amorphous Ga-Zn oxide (Ga:Zn = 1:5), Zn atom (bonded to 4 O at 1.89 to 1.99 Å), defect-free, quenched sample 4 by r²SCAN (remark: such values missed their lab check; a learned potential made the glass; the sign means little, as η is near 1) -> QCC C_Q for Zn-67 -17.1 MHz, asymmetry η<sub>Q</sub> of the quadrupole coupling tensor 0.94
am-InGaZnO<sub>4</sub>, Zn atom (bonded to 5 O; 2.72 Å from the defect) at an O vacancy holding one H (charge -1; as H on metal; the missing O was bonded to 2 In and 1 Zn; nearest metals In at 1.8 Å, In at 1.9 Å, Zn at 2.2 Å, Ga at 2.8 Å and Ga at 3.0 Å) by r²SCAN (remark: such values missed their lab check; a learned potential made the glass; the structure isn't a minimum in HSE06; it may ionize in a larger cell; metals trap two of the electrons, and in HSE06 such forms are almost never as stable as charge +1) -> QCC C_Q for Zn-67 11.9 MHz, asymmetry η<sub>Q</sub> of the quadrupole coupling tensor 0.87
amorphous In-Ga-Zn oxide (In:Ga:Zn = 1:3:6), Zn atom (bonded to 4 O; 3.68 Å from the defect) at interstitial H (charge -1; as a hydroxyl; nearest metals Zn at 2.6 Å, Zn at 2.6 Å, Zn at 2.6 Å, Ga at 2.6 Å and Zn at 2.8 Å) by r²SCAN (remark: such values missed their lab check; a learned potential made the glass; it may ionize in a larger cell; metals trap two of the electrons, and in HSE06 such forms are almost never as stable as charge +1; includes a lasting rearrangement of the glass) -> QCC C_Q for Zn-67 15.9 MHz, asymmetry η<sub>Q</sub> of the quadrupole coupling tensor 0.71
amorphous In-Ga-Zn oxide (In:Ga:Zn = 3:1:1), Zn atom (bonded to 4 O; 3.91 Å from the defect) at interstitial H (charge -1; as H on metal; nearest metals In at 1.9 Å, In at 2.2 Å, Ga at 2.8 Å, Zn at 2.9 Å and In at 2.9 Å) by r²SCAN (remark: such values missed their lab check; a learned potential made the glass; usually not the lowest form at this charge) -> QCC C_Q for Zn-67 29.3 MHz, asymmetry η<sub>Q</sub> of the quadrupole coupling tensor 0.86
amorphous oxide with a metal composition of In:Ga:Zn = 2:1:2, Zn atom (bonded to 5 O at 1.91 to 2.22 Å), quenched, defect-free, sample ID 6 by r²SCAN (remark: such values missed their lab check; a learned potential made the glass) -> QCC C_Q for Zn-67 28.5 MHz, asymmetry η<sub>Q</sub> of the quadrupole coupling tensor 0.78
a-GaZnO (Ga:Zn = 5:1), Zn atom (bonded to 4 O; 3.21 Å from the defect) at interstitial H (charge -1; as a hydroxyl; nearest metals Ga at 2.3 Å, Ga at 2.4 Å, Ga at 2.4 Å, Zn at 2.7 Å and Ga at 3.1 Å) by r²SCAN (remark: such values missed their lab check; a learned potential made the glass; metals trap two of the electrons; includes a lasting rearrangement of the glass) -> QCC C_Q for Zn-67 -20.4 MHz, asymmetry η<sub>Q</sub> of the quadrupole coupling tensor 0.73
a-GaZnO (Ga:Zn = 2:1), Zn atom (bonded to 4 O; 2.50 Å from the defect) at interstitial H (charge -1; as a hydroxyl; nearest metals Ga at 2.5 Å, Zn at 2.5 Å, Zn at 2.5 Å, Ga at 3.0 Å and Ga at 3.0 Å) by r²SCAN (remark: such values missed their lab check; a learned potential made the glass; metals trap two of the electrons; includes a lasting rearrangement of the glass) -> QCC C_Q for Zn-67 -21.4 MHz, asymmetry η<sub>Q</sub> of the quadrupole coupling tensor 0.85
amorphous oxide with a metal composition of In:Ga:Zn = 2:1:3, Zn atom (bonded to 4 O; 3.78 Å from the defect) at an O vacancy (charge +2; the missing O was bonded to 1 In, 1 Ga and 2 Zn; nearest metals Zn at 2.1 Å, Zn at 2.3 Å, In at 2.4 Å, Ga at 2.4 Å and Zn at 3.3 Å) by HSE06 on r2SCAN geometries (remark: such values missed their lab check; a learned potential made the glass) -> QCC C_Q for Zn-67 24.3 MHz
a-GaZnO (Ga:Zn = 1:1), Zn atom (bonded to 4 O at 1.94 to 2.11 Å), quenched, defect-free, sample ID 6 by r²SCAN (remark: such values missed their lab check; a learned potential made the glass; the sign means little, as η is near 1) -> QCC C_Q for Zn-67 -20.8 MHz, asymmetry η<sub>Q</sub> of the quadrupole coupling tensor 0.91
amorphous oxide with a metal composition of In:Ga:Zn = 1:3:2, Zn atom (bonded to 4 O; 2.27 Å from the defect) at interstitial H (charge +1; as a hydroxyl; nearest metals Zn at 2.3 Å, Ga at 2.3 Å, Zn at 2.8 Å, Ga at 2.9 Å and Ga at 3.0 Å) by r²SCAN (remark: such values missed their lab check; a learned potential made the glass; includes a lasting rearrangement of the glass) -> QCC C_Q for Zn-67 12.8 MHz, asymmetry η<sub>Q</sub> of the quadrupole coupling tensor 0.40
a-InZnO (In:Zn = 2:1), Zn atom (bonded to 4 O; 3.38 Å from the defect) at interstitial H (charge -1; as a hydroxyl; nearest metals In at 2.2 Å, In at 2.5 Å, Zn at 2.5 Å, In at 2.9 Å and Zn at 3.2 Å) by LAK on r2SCAN geometries (remark: such values missed their lab check; a learned potential made the glass; it may ionize in a larger cell; metals trap two of the electrons, and in HSE06 such forms are almost never as stable as charge +1) -> QCC C_Q for Zn-67 21.8 MHz
a-InZnO (In:Zn = 1:5), Zn atom (bonded to 4 O; 1.98 Å from the defect) at an O vacancy (charge 0; the missing O was bonded to 2 In and 2 Zn; nearest metals In at 1.5 Å, Zn at 2.0 Å, In at 2.5 Å, Zn at 2.5 Å and Zn at 3.3 Å) by LAK on r2SCAN geometries (remark: such values missed their lab check; a learned potential made the glass; includes a lasting rearrangement of the glass) -> QCC C_Q for Zn-67 16.9 MHz